Simulation summary

| compound | system | theory | remark | result |
|---|---|---|---|---|
| H-passivated Si(100)-2×1 surface made up of H–Si–Si–H dimers | band of the symmetric N-C stretch of CH3 bonded to N (mixed with the rock of CH3 bonded to N; one mode per cell) at the reacting site after the step Si-H* + Mo(NtBu)2(NMe2)2 → Si-Mo(NtBu)2(NMe2)* + HNMe2, A_cell = 1.2 nm² | rev-vdW-DF2 | the product may have lower forms | average bond length for the stretching mode 1.460 Å |
| (101) surface of α-cristobalite SiO2 with 4.9 Q³ silanols per nm² | reaction O-InMe2* + H2O2 → O-InMe(OMe)* + H2O (oxidant's insertion; following O-H* + InMe3 → O-InMe2* + CH4; the grafted In is bonded to one O and one OH of the surface), lateral cell size 1.63 nm² | r2SCAN+rVV10 | - | ε_HOMO of the starting slab relative to the vacuum level -6.59 eV; lowest unoccupied eigenvalue of the slab prior to the step (E_vac = 0) -1.40 eV |